{"compound": "orthorhombic-I HfO2", "space_group": "Pbca, No. 61", "system": "native Hf interstitial", "method": "r2SCAN with HSE06 band edges", "remark": "further charges may be stable", "number of unpaired electrons per defect of charge +5": 1, "number of unpaired electrons per defect of charge +4": 0.00, "number of unpaired electrons per defect of charge +3": 1, "number of unpaired electrons per defect of charge +1": 1, "number of unpaired electrons per defect of charge 0": 0.00}
{"compound": "hafnon (HfSiO4)", "system": "missing Hf atom", "method": "PBE0", "remark": "the host may rearrange around v_Hf(+1)", "(0/+) defect level above the top of the valence band [eV]": 1.35}